r2SCAN+rVV10 run on rearranged form of bare β-Si3N4(0001), after replacing 2 N by 3 O at 1.3 places per nm², 1.50 nm^2 surface supercell (remark: a rebuilt layer, which a real surface needn't reach; from a provisional projection) finished: back-bond strength as mean ICOHP before modification, Si–N bonds that stay intact at surface Si bonding to 1 added O = -7.94 eV, mean ICOHP per intact Si–N back bond in the modified surface, surface Si carrying 1 added O = -8.07 eV
r2SCAN+rVV10 run on initially bare TiN(100), after replacing 1.4 N per nm² by 2 O each, 0.71 nm^2 surface supercell (remark: a rebuilt layer, which a real surface needn't reach; from a provisional projection) finished: back-bond strength as mean ICOHP before modification, Ti–N bonds that stay intact at surface Ti bonding to 1 added O = -3.42 eV, mean ICOHP per intact Ti–N back bond in the modified surface, surface Ti carrying 1 added O = -3.67 eV